Within r²SCAN shifted to the HSE06 gap, Na2PbNpF8 (Pmmm) is found to have a n∞ of 1.58, an ε∞ of 2.51, a real part of the complex refractive index at 589 nm of 1.60, a long-wavelength refractive-index anisotropy of 0.030, a 589 nm birefringence of 0.036 and a Vd of 44. Within r²SCAN+rVV10 shifted to the HSE06 gap, Br1 K3 O1 (#127) is found to have a n∞ of 1.64, an ε∞ of 2.70, a real part of the complex refractive index at 589 nm of 1.72, a long-wavelength refractive-index anisotropy of 0.001, a 589 nm birefringence of 0.001 and a threshold energy for direct absorption of 1 per micrometer of 2.25 eV. Within r²SCAN+rVV10 shifted to the HSE06 gap, Cs2 S4 Se1 (#12) is found to have a n∞ of 2.55, an ε∞ of 6.49, a real part of the complex refractive index at 589 nm of 3.07, a long-wavelength refractive-index anisotropy of 0.884, a 589 nm birefringence of 1.528 and a threshold energy for direct absorption of 1 per micrometer of 2.34 eV. O6 S2 Sn1 (#14) was studied in r²SCAN shifted to the HSE06 gap, where its n∞ equals 1.75, its ε∞ equals 3.05, its real part of the complex refractive index at 589 nm equals 1.77, its long-wavelength refractive-index anisotropy equals 0.102, its 589 nm birefringence equals 0.106 and its Vd equals 39. C10H18P2Sn (#15) was studied in r²SCAN+rVV10 shifted to the HSE06 gap, where its n∞ equals 1.97, its ε∞ equals 3.87, its real part of the complex refractive index at 589 nm equals 2.07, its long-wavelength refractive-index anisotropy equals 0.177, its 589 nm birefringence equals 0.245 and its Vd equals 12. KSi (I41/acd) was studied in r²SCAN shifted to the HSE06 gap, where its n∞ equals 2.72, its ε∞ equals 7.41, its real part of the complex refractive index at 589 nm equals 3.62, its long-wavelength refractive-index anisotropy equals 0.006, its 589 nm birefringence equals 0.005 and its threshold energy for direct absorption of 1 per micrometer equals 1.99 eV. Within r²SCAN+U+rVV10 shifted to the HSE06 gap, Br4 Cl2 Cr1 Rb2 (#67) is found to have a n∞ of 5.16, an ε∞ of 26.7, a real part of the complex refractive index at 589 nm of 1.76, a long-wavelength refractive-index anisotropy of 5.407, a 589 nm birefringence of 0.306 and a threshold energy for direct absorption of 1 per micrometer of 0.31 eV. Within r²SCAN+U+rVV10 shifted to the HSE06 gap, Ca1 Cl6 Cr1 Cs1 (#149) is found to have a n∞ of 1.66, an ε∞ of 2.75, a real part of the complex refractive index at 589 nm of 1.69, a long-wavelength refractive-index anisotropy of 0.006, a 589 nm birefringence of 0.007 and a Vd of 31.